Q: What does r²SCAN give for tetragonal MoSi2 (I4/mmm) (C11b structure, in shear on (013) along [100], other stresses relaxed)?
A: The strain energy (at 20% shear strain) is 305.1 meV/atom, the strain energy (at 21% shear strain) is 328.9 meV/atom, the strain energy (at 21.9% shear strain) is 350.5 meV/atom, the strain energy (at 22.8% shear strain) is 370.2 meV/atom and the strain energy (at 24.5% shear strain) is 403.2 meV/atom.

Q: What does r²SCAN give for GaN (P63mc) (wurtzite structure, in shear on (10-11) along [-12-10], other stresses relaxed)?
A: The strain energy (at 1.4% shear strain) is 0.8 meV/atom, the strain energy (at 3.5% shear strain) is 4.7 meV/atom, the strain energy (at 7% shear strain) is 19.0 meV/atom, the strain energy (at 10.5% shear strain) is 42.4 meV/atom, the strain energy (at 14% shear strain) is 74.6 meV/atom and the strain energy (at 17.5% shear strain) is 114.9 meV/atom.

Q: What does r²SCAN give for cubic RuAl (Pm-3m) (in biaxial tension in (110), equal strains in the plane, free along its normal) (remark: run without spin, though a magnetic state lies lower at the highest stress; past the first instability in r2SCAN)?
A: The strain energy (at 8% biaxial strain) is 173.7 meV/atom, the strain energy (at 10% biaxial strain) is 251.9 meV/atom, the strain energy (at 11.1% biaxial strain) is 296.9 meV/atom, the strain energy (at 12% biaxial strain) is 333.0 meV/atom, the strain energy (at 13% biaxial strain) is 372.7 meV/atom and the strain energy (at 14% biaxial strain) is 410.4 meV/atom.

Task: estimate the r²SCAN result for an ordered alloy with S substituting for 1 of 8 N atoms in AlN (P6_3mc) (wurtzite structure, neutral Al8N7S cell of symmetry P3m1, in tension along [0001], other stresses relaxed) (remark: run without spin, though a magnetic state lies lower at the highest stress).
Answer: strain energy (at 1% tensile strain) 1.1 meV/atom, strain energy (at 2.5% tensile strain) 6.9 meV/atom, strain energy (at 5% tensile strain) 27.4 meV/atom, strain energy (at 7.5% tensile strain) 60.7 meV/atom, strain energy (at 10% tensile strain) 104.7 meV/atom and strain energy (at 11.8% tensile strain) 142.2 meV/atom

Task: estimate the r²SCAN result for an ordered alloy with Se substituting for 1 of 16 Si atoms in Si (Fd-3m) (neutral Si15Se cell of symmetry F-43m, in tension along [111], other stresses relaxed) (remark: the structure may change to another form before the highest stress).
Answer: strain energy (at 4.4% tensile strain) 9.3 meV/atom, strain energy (at 4.7% tensile strain) 11.3 meV/atom, strain energy (at 5% tensile strain) 13.6 meV/atom, strain energy (at 7.5% tensile strain) 37.0 meV/atom, strain energy (at 10% tensile strain) 69.8 meV/atom and strain energy (at 12.5% tensile strain) 110.3 meV/atom

Task: estimate the r²SCAN result for Ru (P63/mmc) (in compression along [0001], other stresses relaxed).
Answer: strain energy (at 0.8% compressive strain) 1.7 meV/atom, strain energy (at 2% compressive strain) 10.5 meV/atom, strain energy (at 4% compressive strain) 43.4 meV/atom, strain energy (at 6% compressive strain) 100.4 meV/atom, strain energy (at 8% compressive strain) 181.5 meV/atom and strain energy (at 10% compressive strain) 285.3 meV/atom

Task: estimate the r²SCAN result for WSi2 (I4/mmm) (C11b structure, in compression along [001], other stresses relaxed).
Answer: strain energy (at 0.8% compressive strain) 1.5 meV/atom, strain energy (at 2% compressive strain) 9.8 meV/atom, strain energy (at 4% compressive strain) 41.7 meV/atom, strain energy (at 6% compressive strain) 99.8 meV/atom, strain energy (at 8% compressive strain) 188.6 meV/atom and strain energy (at 10% compressive strain) 313.3 meV/atom

Task: estimate the r²SCAN result for cubic TiN (Fm-3m) (in tension along [100], other stresses relaxed).
Answer: strain energy (at 1% tensile strain) 1.7 meV/atom, strain energy (at 2.5% tensile strain) 9.8 meV/atom, strain energy (at 5% tensile strain) 35.1 meV/atom and strain energy (at 7.5% tensile strain) 71.4 meV/atom

Task: estimate the r²SCAN result for Cu (Fm-3m) (in tension along [210], other stresses relaxed).
Answer: strain energy (at 10% tensile strain) 28.9 meV/atom

Task: estimate the r²SCAN result for trigonal SiO2 (P3_121) (α-quartz structure, in biaxial tension in (0001), equal strains in the plane, free along its normal).
Answer: strain energy (at 26% biaxial strain) 589.0 meV/atom, strain energy (at 28% biaxial strain) 686.9 meV/atom, strain energy (at 30% biaxial strain) 794.1 meV/atom and strain energy (at 32% biaxial strain) 910.7 meV/atom

Task: estimate the r²SCAN result for cubic Pt (Fm-3m) (in tension along [110], other stresses relaxed) (remark: a lower, probably false magnetic state was set aside).
Answer: strain energy (at 1% tensile strain) 0.5 meV/atom, strain energy (at 1.75% tensile strain) 1.5 meV/atom, strain energy (at 2.1% tensile strain) 2.0 meV/atom, strain energy (at 2.5% tensile strain) 2.6 meV/atom, strain energy (at 3% tensile strain) 3.4 meV/atom and strain energy (at 3.8% tensile strain) 4.6 meV/atom

Task: estimate the r²SCAN result for cubic Ir (Fm-3m) (in uniaxial strain normal to (100), lateral lattice held).
Answer: strain energy (at 1.2% tensile strain) 4.0 meV/atom, strain energy (at 3% tensile strain) 23.9 meV/atom, strain energy (at 6% tensile strain) 89.4 meV/atom and strain energy (at 9% tensile strain) 187.5 meV/atom